Simulation summary

a-InGaZnO4 obtained at a quenching rate of 270 K ps⁻¹, O atom (bonded to 1 In and 2 Zn; to 1 In, 1 Ga and 2 Zn without the defect; 2.54 Å from the defect) at an O vacancy (charge 0; the missing O was bonded to 2 In, 1 Ga and 1 Zn; nearest metals Ga at 1.5 Å, Zn at 2.2 Å, In at 2.3 Å, In at 2.8 Å and Ga at 3.3 Å) by DFT (r2SCAN) (remark: such values missed their lab check; a learned potential made the glass) => ¹⁷O quadrupolar coupling constant C_Q -3.92 MHz, quadrupolar asymmetry parameter ηQ 0.87
amorphous In-Zn-O with In:Zn = 1:1, O atom (bonded to 2 In and 1 Zn; 2.74 Å from the defect) at an O vacancy holding two H (charge 0; as two H on metals; the missing O was bonded to 4 In; nearest metals In at 2.1 Å, In at 2.1 Å, In at 2.3 Å, In at 2.5 Å and In at 3.5 Å) by HSE06 on r2SCAN geometries (remark: such values missed their lab check; a learned potential made the glass; includes a lasting rearrangement of the glass) => ¹⁷O quadrupolar coupling constant C_Q 5.66 MHz
amorphous multicomponent oxide with In, Ga and Zn cations in a mole ratio of 4:2:3, O atom (bonded to 3 In and 1 Ga; 3.94 Å from the defect) at an O vacancy holding two H (charge 0; as two H on metals; the missing O was bonded to 4 In; nearest metals In at 2.1 Å, In at 2.2 Å, In at 2.6 Å, In at 2.6 Å and In at 3.3 Å) by DFT (r2SCAN) (remark: such values missed their lab check; a learned potential made the glass) => ¹⁷O quadrupolar coupling constant C_Q 1.48 MHz, quadrupolar asymmetry parameter ηQ 0.89
amorphous multicomponent oxide with In, Ga and Zn cations in a mole ratio of 10:1:1, O atom (bonded to 3 In; 3.37 Å from the defect) at an O vacancy (charge 0; the missing O was bonded to 4 In; nearest metals In at 2.0 Å, In at 2.0 Å, In at 2.5 Å, In at 3.0 Å and Zn at 3.4 Å) by DFT (r2SCAN) (remark: such values missed their lab check; a learned potential made the glass; it may ionize in a larger cell) => ¹⁷O quadrupolar coupling constant C_Q 4.79 MHz, quadrupolar asymmetry parameter ηQ 0.38
amorphous Ga-Zn-O with Ga:Zn = 1:1, O atom (bonded to 1 Ga and 2 Zn at 1.83 to 1.97 Å), defect-free, quenched sample 2 by r2SCAN with semicore states (remark: such values missed their lab check; a learned potential made the glass) => ¹⁷O quadrupolar coupling constant C_Q 4.43 MHz
amorphous multicomponent oxide with In, Ga and Zn cations in a mole ratio of 2:1:1, O atom (bonded to 2 Ga and 2 Zn; 2.69 Å from the defect) at an O vacancy (charge 0; the missing O was bonded to 1 In and 2 Ga; nearest metals In at 1.5 Å, Ga at 1.7 Å, Ga at 2.8 Å, Zn at 3.2 Å and Zn at 3.3 Å) by HSE06 on r2SCAN geometries (remark: such values missed their lab check; a learned potential made the glass) => ¹⁷O quadrupolar coupling constant C_Q -4.26 MHz
glassy Ga2O3, O atom (bonded to 3 Ga; 2.95 Å from the defect) at an O vacancy holding two H (charge +2; as one H on metal and a hydroxyl; the missing O was bonded to 3 Ga; nearest metals Ga at 1.8 Å, Ga at 1.8 Å, Ga at 2.6 Å, Ga at 3.1 Å and Ga at 3.5 Å) by LAK on r2SCAN geometries (remark: such values missed their lab check; a learned potential made the glass) => ¹⁷O quadrupolar coupling constant C_Q 4.55 MHz
amorphous multicomponent oxide with In, Ga and Zn cations in a mole ratio of 1:1:4, O atom (bonded to 1 In, 1 Ga and 2 Zn; 3.47 Å from the defect) at an O vacancy holding one H (charge -1; as H on metal; the missing O was bonded to 4 Zn; nearest metals Zn at 1.5 Å, Zn at 1.7 Å, In at 2.1 Å, Zn at 2.7 Å and Zn at 3.3 Å) by LAK on r2SCAN geometries (remark: such values missed their lab check; a learned potential made the glass; it may ionize in a larger cell; metals trap two of the electrons, and in HSE06 such forms are almost never as stable as charge +1) => ¹⁷O quadrupolar coupling constant C_Q 2.43 MHz
amorphous In-Ga-Zn oxide (In:Ga:Zn = 3:1:2), O atom (of a hydroxyl; neighbours In at 2.12 Å (which has 5 O), In at 2.14 Å (5 O); H at 0.981 Å; 0.98 Å from the defect) at interstitial H (charge +1; as a hydroxyl; nearest metals In at 2.6 Å, In at 2.7 Å, In at 2.7 Å, Zn at 2.9 Å and Ga at 3.0 Å) by DFT (r2SCAN) (remark: such values missed their lab check; a learned potential made the glass; the structure isn't a minimum in HSE06) => ¹⁷O quadrupolar coupling constant C_Q 6.46 MHz, quadrupolar asymmetry parameter ηQ 0.63
amorphous In-Ga-Zn oxide (In:Ga:Zn = 5:1:6), O atom (bonded to 1 In and 3 Zn at 1.93 to 2.08 Å), defect-free, quenched sample 2 by DFT (r2SCAN) (remark: such values missed their lab check; a learned potential made the glass) => ¹⁷O quadrupolar coupling constant C_Q 2.59 MHz, quadrupolar asymmetry parameter ηQ 0.77
amorphous In-Ga-Zn oxide (In:Ga:Zn = 1:2:1), O atom (bonded to 3 Ga; 2.61 Å from the defect) at interstitial H (charge +1; as a hydroxyl; nearest metals Ga at 2.3 Å, Zn at 2.4 Å, Ga at 2.5 Å, Zn at 2.7 Å and Ga at 2.9 Å) by LAK on r2SCAN geometries (remark: such values missed their lab check; a learned potential made the glass) => ¹⁷O quadrupolar coupling constant C_Q 5.55 MHz
amorphous In-Ga-Zn oxide (In:Ga:Zn = 1:1:2), O atom (bonded to 3 Zn; 3.03 Å from the defect) at interstitial H (charge -1; as H on metal; nearest metals Zn at 1.7 Å, Zn at 1.8 Å, Ga at 2.2 Å, Zn at 2.9 Å and Zn at 3.1 Å) by DFT (r2SCAN) (remark: such values missed their lab check; a learned potential made the glass; usually not the lowest form at this charge; includes a lasting rearrangement of the glass) => ¹⁷O quadrupolar coupling constant C_Q 4.72 MHz, quadrupolar asymmetry parameter ηQ 0.07
amorphous multicomponent oxide with In, Ga and Zn cations in a mole ratio of 3:2:1, O atom (bonded to 2 In and 2 Ga; 3.61 Å from the defect) at interstitial H (charge +1; as a hydroxyl; nearest metals Zn at 2.4 Å, Ga at 2.5 Å, In at 2.6 Å, In at 2.9 Å and Ga at 3.0 Å) by LAK on r2SCAN geometries (remark: such values missed their lab check; a learned potential made the glass) => ¹⁷O quadrupolar coupling constant C_Q -2.53 MHz
glassy In2O3, O atom (bonded to 4 In at 2.14 to 2.30 Å), defect-free, quenched sample 1 by LAK on r2SCAN geometries (remark: such values missed their lab check; a learned potential made the glass) => ¹⁷O quadrupolar coupling constant C_Q 0.95 MHz
amorphous In-Ga-Zn oxide (In:Ga:Zn = 2:1:3), O atom (bonded to 2 In, 1 Ga and 1 Zn; 3.79 Å from the defect) at an O vacancy holding one H (charge -1; as H on metal; the missing O was bonded to 1 In and 2 Zn; nearest metals Zn at 1.9 Å, Zn at 2.2 Å, In at 2.4 Å, In at 2.8 Å and Zn at 3.1 Å) by LAK on r2SCAN geometries (remark: such values missed their lab check; a learned potential made the glass; it may ionize in a larger cell; metals trap two of the electrons, and in HSE06 such forms are almost never as stable as charge +1) => ¹⁷O quadrupolar coupling constant C_Q 3.21 MHz
amorphous multicomponent oxide with In, Ga and Zn cations in a mole ratio of 1:3:6, O atom (bonded to 1 Ga and 2 Zn; 3.07 Å from the defect) at interstitial H (charge -1; as a hydroxyl; nearest metals Ga at 2.3 Å, Zn at 2.4 Å, Zn at 2.5 Å, Zn at 2.6 Å and Zn at 2.6 Å) by DFT (r2SCAN) (remark: such values missed their lab check; a learned potential made the glass; metals trap two of the electrons, and in HSE06 such forms are almost never as stable as charge +1; includes a lasting rearrangement of the glass) => ¹⁷O quadrupolar coupling constant C_Q 5.18 MHz, quadrupolar asymmetry parameter ηQ 0.46